Simulation summary

With r²SCAN, we obtain for a Pb substitutional on Al in AgAlSSe (I212121, orthorhombic) (1 in 8) a cell length a of 5.765 Å, a unit-cell edge length b of 5.992 Å, a lattice parameter c of 10.89 Å, a mean dopant–neighbour distance over the 4 closest atoms of 2.727 Å and a change in average atomic volume of 3.056 %. Calculations on an O substitutional on Cl in CuH3NCl (I213, cubic) (1 in 8) with r²SCAN yield a cell length a of 8.201 Å, a mean dopant–nearest-neighbour distance of 1.739 Å and a change in average atomic volume of -5.655 %. Calculations on CoPt6Ni5 (Cmmm, orthorhombic) with PBEsol yield a cell length a of 3.783 Å, a unit-cell edge length b of 11.38 Å, a lattice parameter c of 7.177 Å, a density of 16.37 g/cc, a mean distance to the closest neighbouring atom of 2.600 Å and a separation of the closest pair of atoms of 2.588 Å. With r²SCAN, we obtain for Sr2CuO2Cl (R-3m) a cell length a of 4.011 Å and a lattice parameter c of 27.45 Å.